Within HSE06, Ag$_3$PSe$_4$ (Pmn2$_1$, no. 31) is found to have a computed band gap of 1.41 eV. the α-selenium dioxide (100) surface was studied in r2SCAN, where its surface energy equals 0.30 J/m2. Within HSE06, MgZn$_2$Se$_3$ (Cmc2$_1$, no. 36) is found to have a formation energy of -1.05 eV/atom. Within HSEsol, InAlTe3 (Cc) is found to have a formation energy of -0.47 eV/atom. strontium trisulfide (Aea2, no. 41) was studied in HSE06, where its volume equals 25.4 Å³/atom. Within r2SCAN, the LiCo$_5$S$_8$ (110) surface (F$\bar{4}$3m, no. 216) is found to have a surface energy of 0.89 J/m2. CaLu$_2$O$_4$ (Pnma, no. 62) was studied in r2SCAN, where its magnetic moment equals 0.00 μB/atom. Ni15Cu4Ga (P4/mmm) was studied in r2SCAN, where its magnetic moment equals 0.40 μB/atom. Within r2SCAN, Bi3ScO6 (R-3) is found to have a magnetic moment of 0.00 μB/atom. Within r2SCAN, the (101) surface of Ti2Ge (I4/mcm) is found to have a surface energy of 1.95 J/m2. Within r2SCAN+rVV10, the Ag$_2$BeSnSe$_4$ (110) surface (I$\bar{4}$2m, no. 121) (remark: may be polar) is found to have a surface energy of 0.50 J/m2. LiCaBi (Pnma, no. 62) was studied in r2SCAN, where its magnetic moment equals 0.00 μB/atom.